Calculated properties

- gas-phase dissociative ionization e⁻ + InMe3(SMe2) → InMe3 + Me2S⁺ + 2 e⁻: CCSD(T)//ωB97X-D3(BJ) (remark: not checked against measurements) thermochemical threshold energy at 0 K 9.22 eV
- near-interface O interstitial in SiO₂/Si(110), d = 1.2 Å into Si, interface 2, q = 0: bonded to 2 Si, q = -2: bonded to 2 Si, EF at VBM of Si, referenced to O₂ molecules: HSE06 (remark: one site in one model; its rebonding leaves an atom further out short of a bond; a charge may be bound only by the small cell; not checked against measurements) formation energy (charge -1) 0.23 eV
- bare InP(110), band of the P-Si stretch of Si bonded to three C and P (one mode per cell) at the reacting site after the step SiMe3(NMe2) → SiMe3* + NMe2*, 1.5 nm² cell: GGA-PBEsol (remark: the product may have lower forms) mean length of the stretching bonds 2.278 Å
- α-cristobalite SiO₂(101) at 4.9 NH₂/nm², etch step (*O)2SiF2 + HF(g) → (*O)SiF3 + *OH (HF breaking the Si-O back bond; once the site has reacted with 1 HF), 1.63 nm² slab model: r2SCAN+rVV10 (remark: the surface is metastable, as it has a lower form) highest occupied level of the slab (before the step, relative to vacuum) -6.10 eV, lowest unoccupied level of the slab (before the step, relative to vacuum) -0.73 eV, change in the cell's outward dipole (with the products adsorbed, from the surface before the step) -0.04 e Å
- amorphous In-Ga oxide (In:Ga = 2:1), 14 O atoms (those within 4 Å of the defect) at an O vacancy holding one H (charge -1; as H on metal; the missing O was bonded to 3 In and 1 Ga; nearest metals In at 1.9 Å, Ga at 2.1 Å, In at 2.1 Å, In at 2.6 Å and In at 3.3 Å): r²SCAN (remark: not checked against measurements; a learned potential made the glass; the structure isn't a minimum in HSE06; it may ionize in a larger cell; metals trap two of the electrons, and in HSE06 such forms are almost never as stable as charge +1; without the cell's charged background, about 0.2 eV higher per unit of positive charge) mean initial-state O 1s binding-energy shift (relative to the same atoms without the defect) -0.02 eV
- hydroxylated monoclinic HfO2(001), with 7.6 bridging OH per nm², then modified (OH replaced by F: 0.9 per nm²), recoil ejection of HfF from the surface, outward kick normal to the surface on all of HfF including shared ligands, 5 Hf-O and 1 F-Hf bonds to the surface, Hf 1.75 Å below the highest atom, A = 1.06 nm², T = 0 K: r²SCAN (remark: not checked against measurements) frozen-atom removal energy (to take neutral HfF far away with every atom frozen) 20.53 eV
- hydroxylated α-Al2O3(1-102), with 4.1 terminal OH and 4.1 bridging OH per nm², after adsorbing 1.6 HCl per nm², 1.22 nm² cell: r2SCAN+rVV10 (remark: from a provisional projection; the starting surface has a lower form) mean Cl-Al ICOHP (added Cl bonded to 1 Al) -5.45 eV, mean Cl-Al bond order ICOBI (added Cl bonded to 1 Al) 0.58
- GaSb, V_Sb–V_Ga pair, energetically preferred configuration in each charge state: DD-r2SCAN (remark: not checked against measurements) lowest principal value of the elastic dipole (positive if it expands the crystal) (charge -2, Fermi level at the valence band top) -19.5 eV, middle principal value of the elastic dipole (positive if it expands the crystal) (charge -2, Fermi level at the valence band top) -9.7 eV, highest principal value of the elastic dipole (positive if it expands the crystal) (charge -2, Fermi level at the valence band top) -7.6 eV
- reaction Co(iPr-dad)2* → Co(iPr-dad)* + iPr-dad* on Co/Si-terminated CoSi(100) precovered with 15.4 Si per nm², 1.56 nm² cell, iPr-dad: 1,4-diisopropyl-1,4-diazabutadiene: optB88-vdW//rev-vdW-DF2 (remark: this method puts whole depositions too far uphill; the surface itself rearranges; an adsorbed state may be short-lived; the layer rearranges into a higher form than its reference, and a lower one may exist; the layer is metastable) reaction energy (each species adsorbed separately) -2.32 eV
- bare Si(100) in the p(2×2) buckled-dimer reconstruction, Ti atom (in C6H18N3Ti; bonded to 3 N, and to Si of the surface) of the adsorbed product of the step Ti(NMe2)4 → Ti(NMe2)3* + NMe2*, surface concentration Γ = 0.85 nm⁻²: HSE06 ΔSCF on r2SCAN+rVV10 geometries (remark: not checked against measurements; the product may have lower forms; less sure, as electrons probably drifted into a level that the hole pulls down; less sure for a transition metal in a compound) core-level Ti 2p3/2 binding-energy shift (relative to Ti bonded to 4 N in gaseous Ti(NMe2)4) -0.07 eV
- amorphous In-Ga oxide (In:Ga = 1:1), O atom (bonded to 1 In and 1 Ga; to 1 In and 2 Ga without the defect; 2.92 Å from the defect) at interstitial H (charge -1; as H on metal; nearest metals Ga at 1.5 Å, Ga at 2.6 Å, Ga at 2.9 Å, In at 2.9 Å and Ga at 3.0 Å): LAK on r2SCAN geometries (remark: such values missed their lab check; a learned potential made the glass; usually not the lowest form at this charge; includes a lasting rearrangement of the glass; the sign means little, as η is near 1) quadrupole coupling C_Q of ¹⁷O 4.30 MHz
- RP-type layered perovskite Sr₅Hf₄O₁₃, stress-free, space group Cmc21: r2SCAN+rVV10 (remark: not checked against measurements) mean bond length of Sr 2.658 Å, shortest bond of Sr 2.430 Å, effective coordination number of Sr 7.5, largest displacement of Sr from its ideal site 0.19 Å, mean bond length of Hf 2.077 Å, shortest bond of Hf 2.063 Å
- amorphous phase of In-Ga-Zn-O with 10:1:1 cation stoichiometry, O atom (bonded to 3 In and 1 Ga at 1.86 to 2.61 Å), defect-free, melt-quenched sample 5: HSE06 on r2SCAN geometries (remark: such values missed their lab check; a learned potential made the glass) quadrupole coupling C_Q of ¹⁷O 2.68 MHz
- NiSi [Pnma, No. 62], randomly distributed Sn_Si substitutional defects, 24% of Si sites, equivalent to 12.0 per 100 total lattice sites: GGA-PBEsol density of states at the Fermi level 0.30 states/(eV atom)
- AlTiN₂ [I4₁/amd, No. 141], interstitial Ar diffusion, kick-out configuration with Ar in place of N at the energy minimum, transport in the fastest direction, lying within the (001) plane: RPBE + harmonic transition-state theory on rescaled r2SCAN geometries and vibrations (remark: not checked against measurements; the small cell strains the interstitial, raising its energy; the small cell strains the saddle, raising its energy; most of the impurity would be trapped at vacancies, so a measured diffusivity would be lower) log10 of the diffusivity in m²/s (100 °C) -37.3, log10 of the diffusivity in m²/s (400 °C) -23.7, log10 of the diffusivity in m²/s (800 °C) -17.4, activation energy of diffusion (Arrhenius slope at 400 °C) 2.27 eV, log10 of the diffusion prefactor D0 in m²/s (400 °C) -6.7
- HCOOH* → HCOO* + H* on Ru(0001) precovered with 2.9 PF₃/nm², lateral cell area: 1.02 nm²: harmonic transition-state theory on RPBE//rev-vdW-DF2 log10 of the forward rate constant in s⁻¹ (200 °C) 10.0, log10 of the forward rate constant in s⁻¹ (300 °C) 10.6, log10 of the forward rate constant in s⁻¹ (400 °C) 11.0, log10 of the backward rate constant in s⁻¹ (300 °C, per site at unit coverages) 3.8